Simulation summary

When the initial uptake of (benzene)(1,3-cyclohexadiene)ruthenium with no inhibitor on W(110) (clean) vs. a-SiO<sub>2</sub> (4.1 OH nm⁻²) (partial pressure of the precursor: 10 Pa) is calculated with transition-state theory on optB88-vdW//r2SCAN+rVV10 (no better than guessing on published processes) (remark: r2SCAN+rVV10 missed its lab check on sticking probabilities; first steps on ideal surfaces, not a film's selectivity; one patch of a glass that a learned potential made; the limits are for a further step that takes 1 s or no time; the slab has a lower form; this approach missed its lab check on selectivity; uptake on SiO2 may be too low; uptake on W(110) may be too high), the lower bound on log10 of the ratio of uptake rates, W(110) to SiO<sub>2</sub>, at 150 °C is 0.0, the lower bound on log10 of the ratio of uptake rates, W(110) to SiO<sub>2</sub>, at 250 °C is 0.6, the lower bound on log10 of the ratio of uptake rates, W(110) to SiO<sub>2</sub>, at 350 °C is 1.3, the upper end of the range of log10(rate on W(110) / rate on SiO<sub>2</sub>) for uptake at 150 °C is 1.1, the upper end of the range of log10(rate on W(110) / rate on SiO<sub>2</sub>) for uptake at 250 °C is 4.5 and the upper end of the range of log10(rate on W(110) / rate on SiO<sub>2</sub>) for uptake at 350 °C is 6.9.